Simulation summary

Task: estimate the GFN1-xTB (tight binding) result for Ti₂SnPtS₈ [P2/m, No. 10] (-0.5% biaxial strain in the (001) plane) (remark: doubtful: it relaxed to a cell whose proportions differ from the given one's by over 8%).
Answer: electronic DOS in a window of about ±0.4 eV centered on the Fermi energy 0.571 states/eV per atom, E_strained − E_unstrained 0.240 meV atom⁻¹ and mean in-plane normal stress in the tension-positive convention -0.629 GPa